Computed values

| crystal | case | method | remark | decadic logarithm of the forward rate coefficient in s⁻¹ at 200 °C | decadic logarithm of the forward rate coefficient in s⁻¹ at 300 °C | decadic logarithm of the forward rate coefficient in s⁻¹ at 400 °C |
|---|---|---|---|---|---|---|
| dissociation step *(CH3)2NNH2 → *N(CH3)2 + *NH2 on Cl/Mo(110) with 8.0 Cl atoms per nm² already on the surface | slab area 1.12 × 10⁻¹⁴ cm² per cell | harmonic transition-state theory on RPBE//rev-vdW-DF2 | the layer rearranges into a higher form than its reference, and a lower one may exist; the barrier may be too high, as the path starts above the reactants' lowest state; may be too fast, as any rise to the separated fragments isn't counted; the reactant is unbound in this method, so this means little | -2.4 | 0.2 | 2.0 |